Calculated properties

| formula | space group | functional | result |
|---|---|---|---|
| tetragonal Sr2YPd3Sb4 | P-4m2 | r2SCAN+rVV10 | EFG tensor eigenvalue Vzz for Sr 2.42 ×10²¹ V/m²; (Vxx − Vyy)/Vzz at the Sr site 0.36; size of the Sr NMR quadrupolar coupling CQ 17.9 MHz; highest pure quadrupole resonance frequency of strontium 2.94 MHz; EFG tensor eigenvalue Vzz for Y 0.24 ×10²¹ V/m²; (Vxx − Vyy)/Vzz at the Y site 0.00 |
| Cr3GaCN | P-3m1 | r2SCAN | EFG tensor eigenvalue Vzz for Ga -12.5 ×10²¹ V/m²; (Vxx − Vyy)/Vzz at the Ga site 0.19; size of the Ga NMR quadrupolar coupling CQ 51.7 MHz; highest pure quadrupole resonance frequency of gallium 26.0 MHz; EFG tensor eigenvalue Vzz for C 0.31 ×10²¹ V/m²; (Vxx − Vyy)/Vzz at the C site 0.52 |
| orthorhombic PdAu2Zn4 | Cmmm | r2SCAN | EFG tensor eigenvalue Vzz for Pd 5.51 ×10²¹ V/m²; (Vxx − Vyy)/Vzz at the Pd site 0.45; size of the Pd NMR quadrupolar coupling CQ 87.9 MHz; highest pure quadrupole resonance frequency of palladium 25.4 MHz |
| monoclinic Tl2InPaSe4 | P2/m | r2SCAN+rVV10 | EFG tensor eigenvalue Vzz for In 3.17 ×10²¹ V/m²; (Vxx − Vyy)/Vzz at the In site 0.14; size of the In NMR quadrupolar coupling CQ 59.1 MHz; highest pure quadrupole resonance frequency of indium 9.83 MHz |
| triclinic C10H12Cl2N4O2Zn | P-1 | r2SCAN+rVV10 | EFG tensor eigenvalue Vzz for Zn -7.17 ×10²¹ V/m²; (Vxx − Vyy)/Vzz at the Zn site 0.85; size of the Zn NMR quadrupolar coupling CQ 21.2 MHz; highest pure quadrupole resonance frequency of zinc 5.73 MHz |
| tetragonal MgOs2O6 | P42/mnm | r2SCAN | EFG tensor eigenvalue Vzz for Mg 0.40 ×10²¹ V/m²; (Vxx − Vyy)/Vzz at the Mg site 0.42; size of the Mg NMR quadrupolar coupling CQ 1.95 MHz; highest pure quadrupole resonance frequency of magnesium 0.565 MHz |
| cubic Na6CdI8 | Fm-3m | r2SCAN+rVV10 | EFG tensor eigenvalue Vzz for Na 0.074 ×10²¹ V/m²; (Vxx − Vyy)/Vzz at the Na site 0.61; size of the Na NMR quadrupolar coupling CQ 0.187 MHz; highest pure quadrupole resonance frequency of sodium 0.099 MHz; EFG tensor eigenvalue Vzz for Cd 0.00 ×10²¹ V/m² |
| trigonal LiTlUBr6 | P-31c | r2SCAN+U | EFG tensor eigenvalue Vzz for Li -0.007 ×10²¹ V/m²; (Vxx − Vyy)/Vzz at the Li site 0.00; size of the Li NMR quadrupolar coupling CQ 0.0070 MHz; highest pure quadrupole resonance frequency of lithium 0.0035 MHz; EFG tensor eigenvalue Vzz for Tl -2.67 ×10²¹ V/m²; (Vxx − Vyy)/Vzz at the Tl site 0.00 |
| monoclinic AcNbVO6 | C2 | r2SCAN+U | EFG tensor eigenvalue Vzz for V 5.31 ×10²¹ V/m²; (Vxx − Vyy)/Vzz at the V site 0.04; size of the V NMR quadrupolar coupling CQ 6.68 MHz; highest pure quadrupole resonance frequency of vanadium 1.43 MHz |
| tetragonal SrCu9Si2 | I41/amd | r2SCAN | EFG tensor eigenvalue Vzz for Sr 1.65 ×10²¹ V/m²; (Vxx − Vyy)/Vzz at the Sr site 0.00; size of the Sr NMR quadrupolar coupling CQ 12.2 MHz; highest pure quadrupole resonance frequency of strontium 2.03 MHz; EFG tensor eigenvalue Vzz for Si 2.98 ×10²¹ V/m²; (Vxx − Vyy)/Vzz at the Si site 0.22 |
| Tutton salt Tl2Ni(SO4)2·6H2O | - | r2SCAN+U | EFG tensor eigenvalue Vzz for Tl -3.85 ×10²¹ V/m²; (Vxx − Vyy)/Vzz at the Tl site 0.52; EFG tensor eigenvalue Vzz for Ni -2.49 ×10²¹ V/m²; (Vxx − Vyy)/Vzz at the Ni site 0.56; size of the Ni NMR quadrupolar coupling CQ 9.76 MHz; highest pure quadrupole resonance frequency of nickel 5.13 MHz |
| orthorhombic ZrPt2Al4 | Pnma | r2SCAN | EFG tensor eigenvalue Vzz for Zr 5.09 ×10²¹ V/m²; (Vxx − Vyy)/Vzz at the Zr site 0.25; size of the Zr NMR quadrupolar coupling CQ 21.7 MHz; highest pure quadrupole resonance frequency of zirconium 6.42 MHz |
| monoclinic Gd4ZrO4Se4 | C2/m | r2SCAN | EFG tensor eigenvalue Vzz for Zr -18.7 ×10²¹ V/m²; (Vxx − Vyy)/Vzz at the Zr site 0.10; size of the Zr NMR quadrupolar coupling CQ 79.5 MHz; highest pure quadrupole resonance frequency of zirconium 23.8 MHz |
| hexagonal La2Zn6Ge3 | P-62m | r2SCAN | EFG tensor eigenvalue Vzz for La -3.82 ×10²¹ V/m²; (Vxx − Vyy)/Vzz at the La site 0.00; size of the La NMR quadrupolar coupling CQ 19.0 MHz; highest pure quadrupole resonance frequency of lanthanum 4.08 MHz; EFG tensor eigenvalue Vzz for Ge 4.79 ×10²¹ V/m²; (Vxx − Vyy)/Vzz at the Ge site 0.02 |
| monoclinic Y4PdPS2 | P2/m | r2SCAN | EFG tensor eigenvalue Vzz for P 0.73 ×10²¹ V/m²; (Vxx − Vyy)/Vzz at the P site 0.50 |
| hexagonal scandium monobismuthide | P63/mmc | r2SCAN+rVV10 | EFG tensor eigenvalue Vzz for Sc -2.34 ×10²¹ V/m²; (Vxx − Vyy)/Vzz at the Sc site 0.00; size of the Sc NMR quadrupolar coupling CQ 12.5 MHz; highest pure quadrupole resonance frequency of scandium 2.67 MHz; EFG tensor eigenvalue Vzz for Bi 0.38 ×10²¹ V/m²; (Vxx − Vyy)/Vzz at the Bi site 0.00 |
| monoclinic La3Co2Sn4 | C2/m | r2SCAN | EFG tensor eigenvalue Vzz for Co 3.03 ×10²¹ V/m²; (Vxx − Vyy)/Vzz at the Co site 0.55; size of the Co NMR quadrupolar coupling CQ 30.8 MHz; highest pure quadrupole resonance frequency of cobalt 6.39 MHz |
| tetragonal FePd5Te | P4/mmm | r2SCAN | EFG tensor eigenvalue Vzz for Fe 2.53 ×10²¹ V/m²; (Vxx − Vyy)/Vzz at the Fe site 0.00; EFG tensor eigenvalue Vzz for Te 3.30 ×10²¹ V/m²; (Vxx − Vyy)/Vzz at the Te site 0.00 |
| trigonal KAgUCl6 | P-31c | r2SCAN+U | EFG tensor eigenvalue Vzz for K -0.51 ×10²¹ V/m²; (Vxx − Vyy)/Vzz at the K site 0.00; size of the K NMR quadrupolar coupling CQ 0.747 MHz; highest pure quadrupole resonance frequency of potassium 0.373 MHz; EFG tensor eigenvalue Vzz for Ag 0.66 ×10²¹ V/m²; (Vxx − Vyy)/Vzz at the Ag site 0.00 |
| K3NbSe4 | Pnma | r2SCAN+rVV10 | EFG tensor eigenvalue Vzz for Nb -1.29 ×10²¹ V/m²; (Vxx − Vyy)/Vzz at the Nb site 0.82; size of the Nb NMR quadrupolar coupling CQ 9.96 MHz; highest pure quadrupole resonance frequency of niobium 1.57 MHz |
| monoclinic Tl2CeSb2S6 | C2/m | r2SCAN+rVV10 | EFG tensor eigenvalue Vzz for Tl -8.19 ×10²¹ V/m²; (Vxx − Vyy)/Vzz at the Tl site 0.18; EFG tensor eigenvalue Vzz for Sb -1.61 ×10²¹ V/m²; (Vxx − Vyy)/Vzz at the Sb site 0.39; size of the Sb NMR quadrupolar coupling CQ 21.2 MHz; highest pure quadrupole resonance frequency of antimony 6.17 MHz |
| monoclinic Ni3CoSe8 | C2/m | r2SCAN+rVV10 | EFG tensor eigenvalue Vzz for Co 2.21 ×10²¹ V/m²; (Vxx − Vyy)/Vzz at the Co site 0.00; size of the Co NMR quadrupolar coupling CQ 22.4 MHz; highest pure quadrupole resonance frequency of cobalt 4.80 MHz |
| orthorhombic Cu2AsS3 | Cmc21 | r2SCAN | EFG tensor eigenvalue Vzz for Cu 2.80 ×10²¹ V/m²; (Vxx − Vyy)/Vzz at the Cu site 0.89; size of the Cu NMR quadrupolar coupling CQ 14.9 MHz; highest pure quadrupole resonance frequency of copper 8.37 MHz; EFG tensor eigenvalue Vzz for As -15.6 ×10²¹ V/m²; (Vxx − Vyy)/Vzz at the As site 0.20 |
| orthorhombic UPtGe | Imm2 | r2SCAN | EFG tensor eigenvalue Vzz for Ge 6.37 ×10²¹ V/m²; (Vxx − Vyy)/Vzz at the Ge site 0.03; size of the Ge NMR quadrupolar coupling CQ 30.2 MHz; highest pure quadrupole resonance frequency of germanium 5.03 MHz |